We ran DFT-PBE on YTaO4 (yttrium tantalate) [P-4m2, No. 115] and found that its lattice constant a is 3.592 Å, its lattice constant c is 5.433 Å, its density is 7.910 g/cm³, its mean distance to the nearest neighbour is 2.105 Å and its shortest distance from Ta to another atom is 2.028 Å. Experiment gives YTaO4 (phase not stated) a density of 7.5 g/cm³ (Nb-activated phosphor).
We ran DFT-PBE on ScLuTi2O6 [P-3m1] and found that its lattice constant a is 3.386 Å, its lattice constant c is 12.15 Å, its density is 5.667 g/cm³, its mean distance to the nearest neighbour is 2.034 Å, its shortest distance from O to its first shell of neighbours is 1.955 Å and its longest distance from O to its first shell of neighbours is 2.217 Å.
We ran DFT-PBEsol on Hf2Zr4CB5 [P3m1, No. 156] and found that its lattice constant a is 3.380 Å, its lattice constant c is 16.82 Å, its density is 7.866 g/cm³, its mean distance to the nearest neighbour is 2.385 Å, its shortest distance from Hf to its first shell of neighbours is 2.329 Å and its longest distance from Hf to its first shell of neighbours is 2.442 Å.
When 2H-WTe2 [P63/mmc] is calculated with rev-vdW-DF2, the lattice constant a is 3.536 Å, the lattice constant c is 14.12 Å, the density is 9.540 g/cm³ and the mean distance to the nearest neighbour is 2.737 Å. In the lab, WTe2 (orthorhombic, Pmn21) shows a density of 9.44 g/cm³.
When a freestanding sheet of TiSnSSe3 is calculated with DFT (r2SCAN), the lattice constant a is 3.648 Å, the lattice constant b is 6.473 Å, the mean distance to the nearest neighbour is 2.541 Å, the height between the outermost atoms is 3.103 Å, the shortest distance from S to its first shell of neighbours is 2.413 Å and the longest distance from S to its first shell of neighbours is 2.590 Å.
When SrCaPb2O6 [I-42m, No. 121] is calculated with DFT-PBEsol, the lattice constant a is 5.794 Å, the lattice constant c is 8.561 Å, the density is 7.375 g/cm³ and the mean distance to the nearest neighbour is 2.229 Å.
When Li2Ag4ZnPb [R-3m] (-1.2% biaxial strain in the (0001) plane) is calculated with DFT-PBE, the lattice constant a is 4.569 Å, the lattice constant c is 23.50 Å, the density is 8.419 g/cm³, the mean distance to the nearest neighbour is 2.728 Å, the shortest distance from Zn to its first shell of neighbours is 2.641 Å and the longest distance from Zn to its first shell of neighbours is 2.760 Å.
We ran PBE+D3(BJ) on WMo3Se8 [P-6m2, No. 187] (+1% uniaxial strain along [1-100]) and found that its lattice constant a is 3.301 Å, its lattice constant c is 25.45 Å, its density is 7.677 g/cm³, its mean distance to the nearest neighbour is 2.528 Å, its shortest distance from W to its first shell of neighbours is 2.534 Å and its longest distance from W to its first shell of neighbours is 2.541 Å.